Calculated properties

[r²SCAN+rVV10] Cs2CuAuBr6 (P4_2/mnm): theoretical density = 5.31 g/cm3, energy above the convex hull of competing phases = -5 meV/atom, cohesion energy = 2.92 eV/atom
[PBE] LiLuO2 (R-3m): theoretical density = 6.13 g/cm3, cohesion energy = 5.82 eV/atom
[r²SCAN+U+rVV10] NiCoO2 (P4/mmm): theoretical density = 6.66 g/cm3, energy above the convex hull of competing phases = 8 meV/atom
[PBE] WSe2 (tungsten diselenide) (R3m): theoretical density = 7.68 g/cm3, energy above the convex hull of competing phases = -561 meV/atom, cohesion energy = 5.11 eV/atom [experimental value: WSe2 (P63/mmc): cohesive energy = 5.13 eV per atom (heats of formation); WSe2 (hexagonal, P63/mmc): density = 9.2 g/cm³ (298 K)]
[r²SCAN+rVV10] KInBr2 (P2_1/m): theoretical density = 3.92 g/cm3, energy above the convex hull of competing phases = 21 meV/atom, cohesion energy = 2.97 eV/atom
[r2SCAN] SrU2O6 (P3112), no spin: theoretical density = 9.21 g/cm3, cohesion energy = 6.73 eV/atom, D(EF) = 1.352 per eV per atom
[r2SCAN] LaB3C3 (Pm-3n): theoretical density = 5.81 g/cm3, cohesion energy = 6.61 eV/atom
[r2SCAN] Mn2Be17 (C2/m): theoretical density = 2.70 g/cm3, energy above the convex hull of competing phases = 29 meV/atom, cohesion energy = 3.80 eV/atom, D(EF) = 0.16 per eV per atom
[r2SCAN] BiZn2VO6 (P-1): theoretical density = 6.22 g/cm3, energy above the convex hull of competing phases = 3 meV/atom, cohesion energy = 4.62 eV/atom
[r²SCAN+D4] H2SiO (P-1): theoretical density = 1.56 g/cm3, energy above the convex hull of competing phases = 59 meV/atom
[r2SCAN] ZrPb2 (P6_222): theoretical density = 11.18 g/cm3, energy above the convex hull of competing phases = 72 meV/atom, cohesion energy = 3.93 eV/atom, D(EF) = 0.49 per eV per atom
[r2SCAN] CsMoCl6 (R-3m): theoretical density = 3.02 g/cm3